Simulation summary

With r²SCAN+U, we obtain for FeTi11O24 (Immm) a density ρ of 4.27 g/cc and an energy relative to competing phases of 30 meV/atom.

Calculations on NiMgLa<sub>2</sub>O<sub>6</sub> (R-3, rhombohedral) with r²SCAN yield a density ρ of 6.66 g/cc, an energy relative to competing phases of -45 meV/atom and an energy of cohesion of 5.95 eV per atom.

Calculations on InOs<sub>4</sub>Sc<sub>5</sub> (P4/m, tetragonal) with r²SCAN yield a density ρ of 10.50 g/cc, an energy relative to competing phases of 25 meV/atom, an energy of cohesion of 5.97 eV per atom and a N(E<sub>F</sub>) of 0.36 per eV per atom.

With r²SCAN+rVV10, we obtain for α-LiAlO2 (R-3m) a density ρ of 3.45 g/cc, an energy relative to competing phases of -89 meV/atom and an energy of cohesion of 5.78 eV per atom. Experiment gives it a density of 3.41 g/cm³ (α).